Calculated properties

* GaO [Imm2]: HSE06 calculated band gap 2.9 eV